First-principles data

Task: estimate the DFT (PBE) result for InP.
Answer: calculated band gap 0.4 eV
As measured, it has a band gap of 1.35 eV (cubic (-43m)).